Computed values

crystal  symmetry  system  theory  remark  result  lab value
tetragonal ordered In0.25Ga0.75N  P-4m2, no. 115  (001) in-plane biaxial strain of -1.2%  PBEsol  -  (001) out-of-plane strain 1.327 %  -
ordered W0.5Mo0.5S2  -  sheet, uniaxial strain of -1.5% parallel to the shortest primitive vector  SCAN  -  valence band maximum below the vacuum level 6.1 eV  -
Hf3ZrO8  P-4m2  +2% biaxial strain in the (100) plane, other dimensions held  PBE  -  CBM effective mass 1.11 m0  -
monoclinic AlGa5PSb5  Cm, no. 8  -  SevenNet-0 (machine-learned potential)  -  G_Hill 17.69 GPa; Hill-averaged Young's modulus 46.91 GPa; Poisson's ratio (Voigt–Reuss–Hill average) 0.326; empirical-model Hv 2.672 GPa; speed of sound (longitudinal, polycrystalline) 3.723 km/s; polycrystalline shear wave velocity 1.893 km/s  -
LiInO2  R-3m  -0.75% uniaxial strain along [0001]  PBEsol  without LO-TO splitting  maximum zone-center phonon frequency (no LO-TO splitting) 486 1/cm  -
hexagonal gold indium telluride (AuInTe2)  P-6m2, no. 187  at p = 2 GPa  LDA  -  volume per atom 31 A^3/atom  -
ScSbSeTe2  R3m  -3% biaxial strain in the (0001) plane  PBE+D3(BJ)  -  (0001) out-of-plane strain 2.256 %  -
cubic perovskite CsCdF3  Pm-3m  +3.6% uniaxial strain along [001], other dimensions held  HSE06@PBE  -  calculated direct band gap 6.358 eV  -
orthorhombic tungsten tin sulfide (WSnS4)  Imma, no. 74  (001) in-plane biaxial strain of -1%  PBEsol  -  d_max from S to its first coordination shell 2.625 angstrom; (001) out-of-plane strain 0.646 %  -
trigonal ZnSiN2  P3m1, no. 156  -0.5% [0001] uniaxial strain  WC  -  strain-induced change in total energy 0.353 meV/atom; tension-positive uniaxial stress -1.847 GPa  -
D019 GaTi3  -  under +3% shear between [11-20] and [0001]  PBEsol  -  strain-induced change in total energy 2.656 meV/atom; shear stress 1.816 GPa  -
cassiterite (SnO2)  -  -3% [001] uniaxial strain  PBEsol  -  a 4.827 angstrom; c lattice constant 3.120 angstrom; ρ 6.886 g/cc; average nearest-neighbor distance ⟨d_NN⟩ 2.050 angstrom; shortest O nearest-neighbour distance 2.050 angstrom; d_max from O to its first coordination shell 2.083 angstrom  unstrained SnO2 (cassiterite, P42/mnm): density = 6.95 g/cm³ (single crystal); unstrained SnO2 (rutile type, P42/mnm): a = 4.72, c = 3.16 Å